Formula & Case & Functional & Remark & Length of the shortest fluorine–hafnium bond [angstrom] & Longest F–Hf bond length [angstrom] & Interatomic distance of the F-Ti bond (substrate to adsorbate) [angstrom] \\
\hline
amorphous HfO$_2$ surface at a coverage of 6.7 F atoms per nm² & surface F atom (bonded to 2 Hf, and to Ti of the adsorbate; 1.7 Å below the adsorbate-free surface's top heavy atom) beside intact adsorbed TiCl4, θ = 0.84 nm⁻² & r2SCAN+rVV10 & one small patch, and a learned potential made the glass; the surface is metastable, as it has a lower form; a bond of the surface opens & 2.12 & 2.40 & 2.23 \\